DFT results

Calculations on the reaction BF* + H* → HF* + B* on Mo(321) with rev-vdW-DF2 (remark: this method missed its lab check; only an estimate, as no saddle converged) yield an activation barrier from reactants adsorbed at infinite separation of 1.68 eV.
With r2SCAN+rVV10//rev-vdW-DF2, we obtain for the surface reaction RuF5(ads) + AlH2(ads) → RuF4(ads) + AlH2F(ads) on Ru(0001) (remark: the same calculation in rev-vdW-DF2 missed its lab check; further bonds break past the saddle) an activation barrier from reactants adsorbed at infinite separation of 0.11 eV.
Calculations on the elementary step Ti(C2H5)(CH3)Cl2(ads) + H(ads) → Ti(CH3)Cl2(ads) + C2H6(ads) on the Al-terminated (110) surface of Al3Ti with r2SCAN+rVV10//rev-vdW-DF2 (remark: the same calculation in rev-vdW-DF2 missed its lab check) yield an activation barrier from reactants adsorbed at infinite separation of 0.87 eV.
Calculations on *CH2CHCH2O + *O → *CHCHCH2O + *OH on Co(0001) with r2SCAN+rVV10//rev-vdW-DF2 (remark: the same calculation in rev-vdW-DF2 missed its lab check) yield an activation barrier from reactants adsorbed at infinite separation of 1.11 eV.
With r2SCAN+rVV10//rev-vdW-DF2, we obtain for the reaction TaBr5* + Si* → TaBr4* + SiBr* on Si-terminated TaSi2(10-12) (remark: the same calculation in rev-vdW-DF2 missed its lab check; the barrier may be far too high, as the path may not begin at the reactant's lowest pose) an activation barrier from reactants adsorbed at infinite separation of 1.26 eV.
Calculations on *CH2CHCH + *O → *CH2CHC + *OH on Ir(111) with optB88-vdW//rev-vdW-DF2 (remark: the same calculation in rev-vdW-DF2 missed its lab check) yield an activation barrier from reactants adsorbed at infinite separation of 1.36 eV.
With RPBE//rev-vdW-DF2, we obtain for adsorbed SiH4 + adsorbed Br → adsorbed SiH3 + adsorbed HBr on Si-terminated C54-TiSi2(111) (remark: a pose with a barely broken bond is lower) an activation barrier from reactants adsorbed at infinite separation of 1.17 eV.
Calculations on the reaction MoCl* + H* → Mo* + HCl* on Mo/Si-terminated tetragonal MoSi2(110) with RPBE//rev-vdW-DF2 (remark: a lower minimum lies just before the saddle) yield an activation barrier from reactants adsorbed at infinite separation of 2.07 eV.
With rev-vdW-DF2, we obtain for CoCl(ad) + H(ad) → Co(ad) + HCl(ad) on Co/Si-terminated CoSi2(110) (remark: this method missed its lab check) an activation barrier from reactants adsorbed at infinite separation of 0.74 eV.
Calculations on the reaction of adsorbed H2 with adsorbed Cl to give adsorbed HCl and adsorbed H on the (100) surface of TiN terminated by both N and Ti with r2SCAN+rVV10//rev-vdW-DF2 (remark: the same calculation in rev-vdW-DF2 missed its lab check; freeing the products takes more than this barrier; a reactant or product has no intact minimum) yield an activation barrier from reactants adsorbed at infinite separation of 1.87 eV.
With r2SCAN+rVV10//rev-vdW-DF2, we obtain for cyclo[CCHCH2CHCHCHCHCH]_ad + O_ad → cyclo[CCCH2CHCHCHCHCH]_ad + OH_ad on the (111) surface of Cu (remark: the same calculation in rev-vdW-DF2 missed its lab check) an activation barrier from reactants adsorbed at infinite separation of 0.86 eV.
With RPBE//rev-vdW-DF2, we obtain for the reaction TiCpCl2* + AlH(CH3)2Cl* → Ti(CH3)CpCl2* + AlH(CH3)Cl* on Al-terminated γ-TiAl(110) (remark: may include the slab's own magnetism; a bond is so stretched that an adsorbate may be little more than its pieces; the barrier may be far too high, as the path may not begin at the reactant's lowest pose; only an estimate, as no saddle converged; further bonds break past the saddle) an activation barrier from reactants adsorbed at infinite separation of 1.69 eV.
Calculations on the surface reaction AlH(CH3)2Cl(ads) + Rh(CO)2(ads) → Al(CH3)2Cl(ads) + RhH(CO)2(ads) on Al/Rh-terminated RhAl(110) with r2SCAN+rVV10//rev-vdW-DF2 (remark: the same calculation in rev-vdW-DF2 missed its lab check; a bond is so stretched that an adsorbate may be little more than its pieces; the saddle has no imaginary mode on a rigid slab; the barrier may be far too high, as the path may not begin at the reactant's lowest pose) yield an activation barrier from reactants adsorbed at infinite separation of 1.05 eV.
With RPBE//rev-vdW-DF2, we obtain for the surface reaction NH* + O* → OH* + N* on the Si-terminated tetragonal WSi2(112) surface (remark: the surface itself rearranges) an activation barrier from reactants adsorbed at infinite separation of 0.57 eV.
With rev-vdW-DF2, we obtain for *CH2C(O)O + *O → *CHC(O)O + *OH on Rh(211) (remark: this method missed its lab check) an activation barrier from reactants adsorbed at infinite separation of 1.41 eV.
With optB88-vdW//rev-vdW-DF2, we obtain for the reaction between surface-bound Ta(NH2)F4 and one hydrogen adatom to give Ta(NH2)F3 and HF, both adsorbed, on the N-terminated (10-11) face of epsilon-phase TaN (remark: the same calculation in rev-vdW-DF2 missed its lab check; a reactant or product has no intact minimum) an activation barrier from reactants adsorbed at infinite separation of 2.42 eV.
With RPBE//rev-vdW-DF2, we obtain for the surface reaction MoI4* + Si* → MoI3* + SiI* on the Si-terminated Mo3Si(110) surface (remark: only an estimate, as no saddle converged) an activation barrier from reactants adsorbed at infinite separation of 0.46 eV.
Calculations on the reaction HCl* + O* → OH* + Cl* on Si-terminated NiSi2(111) with rev-vdW-DF2 (remark: this method missed its lab check; the path may rise further; only an estimate, as no saddle converged) yield an activation barrier from reactants adsorbed at infinite separation of 0.06 eV.
Calculations on the reaction Ta(CH3)3Cl2* + AlI2* → Ta(CH3)3Cl* + AlClI2* on Al-terminated Al3Ta(110) with rev-vdW-DF2 (remark: this method missed its lab check; an adsorbed state has a lower form, perhaps behind a barrier; only an estimate, as no saddle converged) yield an activation barrier from reactants adsorbed at infinite separation of 0.33 eV.
With RPBE//rev-vdW-DF2, we obtain for the reaction Al(C2H5)* + H* → Al* + C2H6* on Al/Ir-terminated IrAl(110) an activation barrier from reactants adsorbed at infinite separation of 1.97 eV.
With rev-vdW-DF2, we obtain for the reaction ScCp2* + AlH(CH3)2Cl* → ScHCp2* + Al(CH3)2Cl* on Al/Sc-terminated Al3Sc(111) (remark: this method missed its lab check; the saddle is only one stage's, and another may be higher; DFT didn't follow the whole path) an activation barrier from reactants adsorbed at infinite separation of 0.86 eV.